Crystal & Theory & Total-energy difference, adatom at the base of the step minus adatom on the terrace [eV] \\
\hline
single In adatom at a square-microfacet (A-type) step on the Ru(0001) surface & RPBE & -0.738 \\